Calculated properties

the aqueous half-reaction [Ru(NH3)4(H2O)2]³⁺ + e⁻ ⇌ [Ru(NH3)4(H2O)2]²⁺ was studied in r²SCAN-D4/SMD//B3LYP-D4 with 12 explicit outer waters (remark: the method's mean absolute error on like measurements is 0.30 V), where its standard reduction potential vs. SHE equals -0.21 V.
An In atom (bonded to 5 O at 2.12 to 2.34 Å) in amorphous In-Ga oxide (In:Ga = 3:1) (defect-free, quenched sample 3) was studied in r²SCAN with semicore states (remark: such values missed their lab check, which had only other elements; a learned potential made the glass), where its ¹¹⁵In quadrupole coupling C_Q (eQV_zz/h) equals -199 MHz.
Within r²SCAN+rVV10, a freestanding HfO2 membrane with (011) faces and 8 cation layers, derived from the polar oIII polymorph (Pca2_1) (polar axis c, with 3 HF taken up on each face per 37 Å² cell) (remark: not checked against measurements) is found to have an effective CN in cation plane 1, counted from the surface toward which the polarization points of 6.3, an effective CN in cation plane 2, counted from the surface toward which the polarization points of 6.8, an effective CN in cation plane 3, counted from the surface toward which the polarization points of 6.6, an effective CN in cation plane 4, counted from the surface toward which the polarization points of 6.5, an effective CN in cation plane 5, counted from the surface toward which the polarization points of 6.5 and an effective CN in cation plane 6, counted from the surface toward which the polarization points of 6.6.
Within r²SCAN ΔSCF on r²SCAN+rVV10 geometries, a surface O atom (bonded to 3 Mo, and to Ta of the adsorbate; 0.4 Å above the adsorbate-free surface's top heavy atom; one of 2 alike) beside reacted Ta(NMe2)5 (split into C8H24N4Ta (on Mo and O) and C2H6N (on Mo)) on Mo(110) with one threefold-site O atom per two top-layer Mo atoms (2×1 periodicity) (coverage 0.89 per nm²) (remark: its lab check passed, but had no case like this; other products may be lower) is found to have an O 1s binding energy (referenced to the Fermi level, calibrated to one measured line) of 530.69 eV.
Within rev-vdW-DF2, free-standing monolayer GeSe (puckered) is found to have a calculated band gap energy of 1.19 eV.
Within transition-state theory on rev-vdW-DF2//r²SCAN+rVV10, the reaction [C4H10O3P]H* + Hf(NEtMe)4 → [C4H10O3P]Hf(NEtMe)3* + HNEtMe (Hf(NEtMe)4 = tetrakis(ethylmethylamido)hafnium) at a full inhibitor layer of butylphosphonic acid (bound by BuPO3H2 → PC4H10O3* + ½ H2; 5.7 per nm²), less one molecule per cell, on bare Ru(0001) (1.57 nm² cell, gas at 10 Pa) (remark: not checked against measurements; a chelated product may be lower; a higher saddle may lie on the way; a product has no bond to the surface, and might desorb; from a constrained structure, not a true saddle; the reference layer relaxed to a lower form; the separated products may be too high; with estimated vibrations) is found to have a log₁₀ of the net reaction rate per surface site (s⁻¹) at 150 °C, side reactions ignored of -25.3, a log₁₀ of the net reaction rate per surface site (s⁻¹) at 250 °C, side reactions ignored of -21.8 and a log₁₀ of the net reaction rate per surface site (s⁻¹) at 350 °C, side reactions ignored of -19.4.
Si–O bond cleavage in Si(OH)3-OGa(OH)2(H2O) (gallium silicate cluster model) by HF2⁻ in aqueous solution (3 further explicit waters, etchant at 1 mol/L, associative path) was studied in LC-ωPBE-D3(BJ)/SMD//B3LYP-D4 (remark: this method missed its lab check; the metal has fewer neighbors than in many solids, so may react far more easily than its film; the metal may hold too few waters; forms with a further bridge, which can be much lower, were left out), where its ΔG‡ at 25 °C (maximum rise in G from the reactants or any prior minimum) equals 43.1 kJ mol⁻¹ and its lg(k/s⁻¹) per bond from Eyring theory at 25 °C and c(etchant) = 1 mol/L equals 5.2.
Within LC-ωPBE, an N dangling bond (backed by two Al and one Ga) near the interface of Si3N4 on the polar faces of Al0.25Ga0.75N (0.8 Å into the Al0.25Ga0.75N from interface 2, the N face, (000-1), of Al0.25Ga0.75N against Si3N4, total charge 0, reaction: N• + H2 → N-H + H) (remark: one path at one site in one model; the released atom ends up bonded, not free; the start is hardly a minimum; not checked against measurements) is found to have an initial-state energy relative to the isolated neutral dangling bond and gas-phase H2 of 0.40 eV.
An H atom (neighbours Zn at 1.61 Å (which has 3 O), Zn at 1.70 Å (3 O); nearest O at 2.33 and 2.42 Å) at interstitial H (charge -1; as H on metal; nearest metals Zn at 1.6 Å, Zn at 1.7 Å, Zn at 2.7 Å, Zn at 2.8 Å and In at 2.8 Å) in amorphous In-Zn oxide (In:Zn = 1:5) was studied in LAK on r²SCAN geometries (remark: such values missed their lab check, which had only other elements; a learned potential made the glass; usually not the lowest form at this charge), where its NQCC C_Q for ²H equals 0.052 MHz and its η (EFG) equals 0.79.
The reaction MoOF4 → MoOF3* + F* (opening one of the surface's Si-Si bonds) on Si(100)-2×1:H, with a single H on every dimer atom (1.18 nm² cell, gas at 10 Pa) was studied in transition-state theory on HSE06-D3(BJ)//r²SCAN+rVV10 (remark: r2SCAN+rVV10 missed its lab check on sticking probabilities; a lower path may exist; a spin crossing wasn't calculated; a structure isn't fully relaxed; an electron probably moves on adsorption; with estimated vibrations), where its log10 of the rate constant from the adsorbed state in s⁻¹ at 250 °C equals 2.7.
Within r²SCAN on r²SCAN+rVV10 geometries, a surface Ni atom (bonded to 6 Al and 4 Ni, and to Al of the adsorbate; 0.2 Å below the adsorbate-free surface's top heavy atom) beside intact adsorbed AlCl3 on clean NiAl(110) slab (coverage 1.08 per nm²) is found to have a Bader charge on Ni in the ground state of -2.42 e and a q_Bader(Ni) with the core hole (hole charge included) of -1.66 e.
Within rev-vdW-DF2, surface decomposition of AlF2I* to AlFI* + F* on the Al termination of Al3Ta(110) (remark: this method missed its lab check; the top lies below the separated reactants or products) is found to have a reaction barrier measured from the adsorbed reactant of 0.75 eV and an energy of the activated complex relative to the reactant in the gas phase of -1.77 eV.
Within PBEsol + Boltzmann transport, InCu4Mg [F-43m, cubic] (remark: the same calculation in r2SCAN missed its lab check) is found to have an intrinsic (phonon-limited) resistivity ρ at 295 K of 8.59 μΩ cm, an intrinsic (phonon-limited) resistivity ρ at 373 K of 11.0 μΩ cm and an intrinsic (phonon-limited) resistivity ρ at 673 K of 19.8 μΩ cm.
Within HSE06 on r²SCAN geometries, an O atom (bonded to 2 Ga and 1 Zn; to 1 In, 2 Ga and 1 Zn without the defect; 2.56 Å from the defect) at an O vacancy (charge +2; the missing O was bonded to 1 Ga and 2 Zn; nearest metals Ga at 2.0 Å, Zn at 2.1 Å, Zn at 2.7 Å, Ga at 3.1 Å and Ga at 3.1 Å) in amorphous InGaZnO4 (cooled at 3 K/ps) (remark: such values missed their lab check; a learned potential made the glass; the structure isn't a minimum in HSE06; includes a lasting rearrangement of the glass) is found to have a ¹⁷O quadrupolar coupling constant C_Q of 6.21 MHz.
Within LC-ωPBE-D3(BJ)/SMD//B3LYP-D4, In–As bond scission in aqueous In(OH)2(H2O)-AsH2, a molecular model of InAs, by H2O with the aid of NH3 (3 further explicit waters, etchant at 1 mol/L, a path on which the metal first binds the new group) (remark: this method missed its lab check; the change with temperature is unreliable; the metal has fewer neighbors than in many solids, so may react far more easily than its film; the metal may hold too few waters; ωB97M-V's barriers on metals are below measured ones) is found to have a lg(k/s⁻¹) per bond from Eyring theory at 80 °C and c(etchant) = 1 mol/L of -1.0.
Within ωB97M-V/SMD//B3LYP-D4, the first intermediate in the aqueous cleavage of the Si-N bond of Si(NHSiH3)3-NH2 (a cluster model of silicon nitride) by H3PO4 (3 further explicit waters, etchant at 1 mol/L, associative path; at this point: adduct) is found to have a Si-N WBO (bond to leaving group) of 0.41, an IAO net charge q(Si) of the central atom of 1.70 e, an IAO charge on the leaving N of -0.76 e and a Wiberg bond order of the new Si–O bond of 0.46.
Within ωB97M-V/SMD//B3LYP-D4, the 1st TS for Si-Ge cleavage with HF2⁻(aq) as the etching species and the SiH2(GeH3)-GeH3 cluster standing in for SiGe (3 further explicit waters, etchant at 1 mol/L, associative path; at this point: Si-F forms) is found to have a Si-Ge WBO (bond to leaving group) of 0.85, an IAO net charge q(Si) of the central atom of 0.50 e, an IAO charge on the leaving Ge of 0.07 e and a Wiberg bond index (WBI) for the incipient Si–F bond of 0.21.
An O atom (bonded to 2 In and 2 Zn; 3.61 Å from the defect) at an O vacancy (charge 0; the missing O was bonded to 1 In and 3 Zn; nearest metals Zn at 1.7 Å, In at 1.9 Å, Zn at 2.1 Å, Zn at 2.4 Å and Zn at 3.2 Å) in indium zinc oxide (amorphous, 1 In per 3 Zn) was studied in LAK on r²SCAN geometries (remark: such values missed their lab check; a learned potential made the glass; it may ionize in a larger cell), where its ¹⁷O quadrupolar coupling constant C_Q equals -1.49 MHz.
the Mo/TaN/Mo trilayer of bcc Mo(110) and Ta-terminated rock-salt TaN(111), 15 atomic planes thick (listed from the bottom up, matched at 6:5:6 surface cells, strained by up to 0.9%, each crystal's close-packed rows turned from the last one's by 19° then 19°) was studied in r2SCAN (remark: an idealized interface; a layer is distorted or partly rebuilt), where its Bader charge per area on the lower Mo (positive = electron loss) equals -1.9 e/nm², its electrons lost per unit area by the TaN (Bader analysis, negative if gained) equals 3.7 e/nm² and its electrons lost per unit area by the upper Mo (Bader analysis, negative if gained) equals -1.9 e/nm².
a free-standing (-111) film of 5 cation layers cut from monoclinic (P21/c) ZrO2 (in-plane lattice relaxed, with areas as cut, bare) was studied in r²SCAN+rVV10 (remark: not checked against measurements), where its average cation Bader charge in cation layer 1 from the surface (averaged over both surfaces) equals 2.64 e, its average cation Bader charge in cation layer 2 from the surface (averaged over both surfaces) equals 2.67 e and its average cation Bader charge in cation layer 3 from the surface (averaged over both surfaces) equals 2.67 e.
Within ωB97X-D3(BJ), the gas-phase ligand exchange Al(CH3CH(CH3)O)(CH3)2 + AlH3 → AlH(CH3)2 + AlH2(CH3CH(CH3)O) is found to have an Al–O interatomic distance for the bond that reacts in the first reactant of 1.70 Å, a Mayer's bond order for the reacting aluminum-oxygen bond in the first-listed reactant of 1.14, a Hirshfeld atomic charge on aluminum in reactant 1 of 0.61 e, a d(Al–H) of the reacting bond in the second reactant of 1.59 Å, a Mayer bond order in reactant 2 of the Al–H bond involved in the reaction of 0.95 and a Hirshfeld atomic charge q(Al) in the second reactant of 0.49 e.
Within transition-state theory on HSE06-D3(BJ)//r²SCAN+rVV10, the reaction O-H* + MoO2Br2 → O-MoO2Br* + HBr at a full inhibitor layer of bis(dimethylamino)dimethylsilane (bound by SiMe2(NMe2)2 + H* → SiC4H12N* + C2H7N; 2.1 per nm²), less one molecule per cell, on amorphous SiO2 with 4.1 OH per nm² (1.45 nm² cell, gas at 10 Pa) (remark: not checked against measurements; a higher saddle may lie on the way; an unconfirmed saddle; one patch of a glass that a learned potential made; the reference layer relaxed to a lower form; the slab has a lower form; with estimated vibrations) is found to have an Arrhenius activation energy of the reaction from the adsorbed state at 400 °C of 0.73 eV, a log10 of the rate constant from the adsorbed state in s⁻¹ at 400 °C of 7.5, a lg(k_rev/s⁻¹), T = 400 °C of 10.0 and a log10 of the reactive uptake coefficient at 400 °C of -4.5.
Al_i in TaC [Fm-3m, cubic] was studied in r2SCAN, where its Bader charge on Al equals 2.34 e, its magnetic moment on the Al atom equals 0.0 μ_B, its V_rel equals 18.5 Å^3, its minimum Al-C distance equals 1.92 Å and its minimum Al-Ta distance equals 2.35 Å.
Within ωB97M-V//ωB97X-D3(BJ), the gas-phase reaction SiCl3(CH2CH2CH3) + Si(OH)(NH2)3 → Si(NH2)3(OSiCl2(CH2CH2CH3)) + HCl (second reactant: a molecular model of a silanol on nitride; surface modeled: silicon nitride) (remark: not checked against measurements; part of the path wasn't followed, so the barrier may be higher) is found to have an activation enthalpy ΔH‡ at 298 K for the singlet pathway from isolated reactants of 35.1 kJ mol⁻¹.